Simulation summary

* Cu3VSe2S2 (space group Cmm2), +1.2% biaxial strain in the (010) plane: DFT (r2SCAN) computed Eg 1.05 eV